Calculated properties

Ir (Fm-3m, cubic), unsupported (111) film with a thickness of 1.11 nm, made, 5 layers of atoms, upper face decorated with ordered chlorine adatoms (7.8 nm⁻²), J ∥ [10-1], T = 300 K | r2SCAN (remark: not checked against measurements; the adsorbed atoms are so close that they probably repel and overlap) | ballistic conductance divided by width (Gb/W): 21.4 G₀/nm | conductance per unit cross-section in the ballistic limit: 1.49 ×10¹⁵ S/m² | specific ballistic conductance (G/A) divided by its bulk value: 0.742 | electrical conductivity normalized to the bulk value for the same constant relaxation time: 0.488